Calculated properties

NF<sub>3</sub> adsorbate on non-crystalline Al<sub>2</sub>O<sub>3</sub> with an areal density of 7.2 OH groups per nm², coverage 0.90 × 10¹⁴ cm⁻², molecular state; rev-vdW-DF2//r2SCAN+rVV10 (remark: not checked against measurements; one small patch, and a learned potential made the glass; the surface is metastable, as it has a lower form); adsorption energy (negative if bound) -0.27 eV
RuCp2 adsorbed on hydroxylated rutile SnO2(110), with 4.7 terminal OH and 4.7 bridging OH per nm², coverage 0.78 × 10¹⁴ cm⁻², molecular state; r2SCAN+rVV10 (remark: not checked against measurements; the gap nearly closes, so it's sensitive to the cell and method; depends on the slab's thickness); adsorption energy (negative if bound) -0.68 eV
acetic acid adsorbed on hydroxylated wurtzite ZnO(0001), with 5.6 bridging OH per nm², coverage 0.92 × 10¹⁴ cm⁻², molecular state; RPBE-D3//r2SCAN+rVV10 (remark: not checked against measurements; the slab has an unscreened polarization field; at best metastable, as a reacted form is lower in r2SCAN+rVV10; a bond of the surface opens); adsorption energy (negative if bound) -1.02 eV
SiH<sub>4</sub> adsorbed on Cl-terminated Si(111), with one Cl on each top Si atom, coverage 0.87 × 10¹⁴ cm⁻², molecular state; r2SCAN+rVV10 (remark: not checked against measurements); adsorption energy (negative if bound) -0.14 eV
trimethyl(pyrrolidino)silane adsorbed on hydroxylated monoclinic ZrO2(-111), with 4.5 bridging OH per nm², coverage 0.75 × 10¹⁴ cm⁻², molecular state; rev-vdW-DF2//r2SCAN+rVV10 (remark: not checked against measurements); adsorption energy (negative if bound) -0.87 eV
O<sub>3</sub> on clean monoclinic HfO<sub>2</sub>(001), coverage 0.95 × 10¹⁴ cm⁻², molecular state; HSE06-D3//r2SCAN+rVV10 (remark: the surface is metastable, as it has a lower form; at best metastable, as a reacted form is lower in r2SCAN+rVV10; a bond of the surface opens); adsorption energy (negative if bound) -1.80 eV
butanal adsorbed on Co(0001), with a full layer of H in fcc hollows, coverage 1.19 × 10¹⁴ cm⁻², molecular state; rev-vdW-DF2 (remark: not checked against measurements; at best metastable, as a reacted form is lower in r2SCAN+rVV10); adsorption energy (negative if bound) -0.42 eV
COS adsorbate on a clean TiO<sub>2</sub>(101) substrate (anatase phase), coverage 0.86 × 10¹⁴ cm⁻², molecular state; HSE06-D3//r2SCAN+rVV10 (remark: not checked against measurements); adsorption energy (negative if bound) -0.51 eV
H2S adsorbed on amorphous SiO2 with 4.1 Si-CH3 per nm², coverage 0.69 per nm², intact; RPA@PBEsol//r2SCAN+rVV10 (remark: not checked against measurements; one small patch, and a learned potential made the glass); adsorption energy (negative if bound) -0.28 eV
MeSH adsorbed on Mo(110), with half a layer of O in threefold hollows (2×1), coverage 0.89 × 10¹⁴ cm⁻², molecular state; vdW-DF2 (remark: not checked against measurements; at best metastable, as a reacted form is lower in r2SCAN+rVV10); adsorption energy (negative if bound) -0.76 eV
aniline adsorbed on Ge(100)-(2×1), with one OH and one H on each dimer, and every OH on the same side of the row, coverage 0.78 × 10¹⁴ cm⁻², molecular state; HSE06-D3//r2SCAN+rVV10 (remark: not checked against measurements); adsorption energy (negative if bound) -0.85 eV
adsorbed SiH<sub>2</sub>F<sub>2</sub> on Si-terminated tetragonal MoSi<sub>2</sub>(112); rev-vdW-DF2 (remark: this method missed its lab check); adsorption energy (negative if bound) -0.25 eV; formation energy (against HF(g), SiH4(g) and H2(g)) -2.72 eV
SiMe3(NMe2) adsorbed on hydroxylated hexagonal La2O3(0001), with 10.0 OH per nm², coverage 0.83 × 10¹⁴ cm⁻², molecular state; r2SCAN+rVV10 (remark: not checked against measurements; one of several forms of this termination; the surface is metastable, as it has a lower form); adsorption energy (negative if bound) -0.79 eV
SiCl2 adsorbed on Rh(111); rev-vdW-DF2 (remark: this method missed its lab check); adsorption energy (negative if bound) -3.41 eV; formation energy (against HCl(g), SiH4(g) and H2(g)) -3.61 eV
HNMe2 adsorbed on fluorinated bixbyite Y2O3(111), with 3.1 bridging F per nm², coverage 0.52 per nm², intact; r2SCAN+rVV10 (remark: not checked against measurements); adsorption energy (negative if bound) -1.26 eV
TaCl5 adsorbed on bare β-Ga2O3(010), coverage 0.73 per nm², intact; rev-vdW-DF2//r2SCAN+rVV10 (remark: not checked against measurements; partly dissociated, with a bond stretched by over 18%; the surface is metastable, as it has a lower form; at best metastable, as a reacted form is lower in r2SCAN+rVV10); adsorption energy (negative if bound) -3.20 eV